Calculated properties

1. C2H3InClN (P21/m), at 0.5 GPa: r2SCAN+D3(BJ) hole effective mass (harmonic mean over directions) 0.166 m₀
2. MnCu5P (P4/mmm): MACE-MPA-0 (machine-learned potential) GH 43.89 GPa, Young's modulus (Voigt–Reuss–Hill average) 117.8 GPa, elastic constant C11 164.3 GPa, elastic constant C12 95.26 GPa, elastic constant C13 108.5 GPa, elastic constant C33 161.8 GPa
3. LaFe2Zn2C (P4/mmm), fixed LaRu2Zn2C cell: HSE06 calculated bandgap energy 0.0 eV
4. CH8AsN3O4 (P21/c), at 4 GPa: HSE06+D3 calculated minimum direct energy gap 5.780 eV
5. MgLa2 (I4/mmm), at 6 GPa: HSE06 DOS near EF (about ±0.2 eV) 0.742 states/eV per atom, mean carrier speed at the Fermi energy 5.677 10⁵ m/s
6. Sr2Ag2PSb (P-6m2), +3% biaxial strain in the (10-10) plane: BEEF-vdW DOS near EF (about ±0.2 eV) 0.041 states/eV per atom
7. MgZnPb (P63/mmc): PET-OMat-S (machine-learned potential) lowest zone-center optical phonon frequency (negative if imaginary) 22.43 cm-1
8. Cu9AuSn2 (P4/mmm): PBEsol theoretical density 10.33 g/cm3, average nearest-neighbor distance 2.636 Å, lattice parameter a 3.812 Å, cell parameter along the c axis 11.14 Å, mean bond length between the Cu site and its 12 nearest neighbours 2.672 Å